First-principles data

Within r2SCAN, triclinic ordered Zn0.5Cd0.5SnAsP in No. 1 is found to have an electron effective mass of 0.05 m₀. Within PBE, tetragonal TlIn2SbS4 in No. 121 (remark: doubtful) is found to have an electron effective mass of 0.39 m₀. Within PBEsol, a sheet of B6C3SeS2 is found to have an electron effective mass of 0.47 m₀. Within vdW-DF-cx, a sheet of orthorhombic ordered InCl0.5Br0.5 in No. 38 (2L) is found to have an electron effective mass of 0.27 m₀. Hf4TiSnSi2O16 in P-4m2 was studied in LDA, where its electron effective mass equals 0.71 m₀. Within PBE+D3(BJ), cubic perovskite CsCdBr3 in No. 221 is found to have an electron effective mass of 0.15 m₀. monoclinic ordered Ba0.5Sr0.5PbS2O8 in No. 6 was studied in PBE, where its electron effective mass equals 1.17 m₀. Within r2SCAN, a sheet of Sn4TeS3Se4 in P3m1 (2 layers) is found to have an electron effective mass of 0.32 m₀. cubic ordered Si0.5Ge0.5C2N4 in No. 215 was studied in WC, where its electron effective mass equals 1.13 m₀. AlInGa2O6 in R3 was studied in PBE, where its electron effective mass equals 0.25 m₀. Within r2SCAN+rVV10, AlInS3 in R3c is found to have an electron effective mass of 0.17 m₀. Within PBE+U, HfTi3O8 in Amm2 (remark: doubtful) is found to have an electron effective mass of 1.81 m₀.